First-principles data

DFT-HSE06 predicts that a cadmium atom occupying a lanthanum lattice site (Cd_La) in delafossite LaCuO2 in R-3m (1/8 substitution) has a calculated widest gap near the Fermi level of 3.382 eV, a calculated gap between filled and empty levels of 0.000 eV, a net spin moment of the cell of 1 μB and a largest spin moment on one atom of 0.138 μB.
DFT-PBEsol gives CoCu5Sn6(11-20) surface in R-3 (d_slab = 7.0 Å) a surface energy of 1.09 J/m2.
DFT-r2SCAN gives a neutral Ga vacancy (site 2 of 3) in Mg2PdGa8 in P4/mmm (33-atom cell) a mean outward shift of the defect site's first shell of neighbours of -0.045 Å and a largest shift of a host atom of 0.529 Å.
DFT-HSE06 predicts that an arsenic atom occupying a nitrogen lattice site (As_N) (site 2 of 3) in α-P3N5 in C2/c (1/20 substitution) has a lattice constant a of 8.233 Å, a lattice constant b of 5.841 Å, a lattice constant c of 9.246 Å, a mean distance from the doped site to its 3 nearest neighbours of 2.218 Å and a change in volume per atom of 2.344 %.
r2SCAN+rVV10 gives Zr2Ni2GeSb(110) surface in I-42d (d_slab = 4.2 Å) a density of states within about 0.2 eV of the Fermi level of 1.039 states/eV per atom.
DFT-r2SCAN gives BaCuSbSe3 in P21/m an energy of formation of -0.95 eV/atom.
DFT-HSE06 gives the (010) surface of Sc4S5Se in C2/m (3.7 Å film) an ionization energy of 6.72 eV.
DFT-HSE06 predicts that Be substituting for Cd in chalcopyrite CdSiAs2 in I-42d (1 in 8) has a substitution energy of 0.32 eV.
PBEsol+D3(BJ) predicts that C(111) surface in Fd-3m (d_slab = 8.2 Å, hydrogen termination) (remark: doubtful) has a calculated smallest direct gap of 4.421 eV. Experimentally, bulk C (diamond, Fd-3m) has a smallest direct gap of 7.4 eV (300 K).
MACE-MPA-0 (machine-learned potential) gives Zr3Fe2CoGa3 in P-6 a transverse speed of sound in a polycrystal of 2.614 km/s and an elastic Debye temperature of 348.6 K.
PET-OMat-S (machine-learned potential) predicts that TiMo4S8Se2 in Cm (remark: doubtful: it includes the strain energy of another functional's geometry) has an energy of formation of -0.88 eV/atom.
PET-OMAD-S (machine-learned potential) gives a neutral zinc monovacancy (V_Zn) (next to 3 Sn) in ordered Ba0.5Sr0.5ZnSi0.5Sn0.5 in P3m1 (24 atoms per supercell, pure elements as reference) a defect formation energy of 0.96 eV.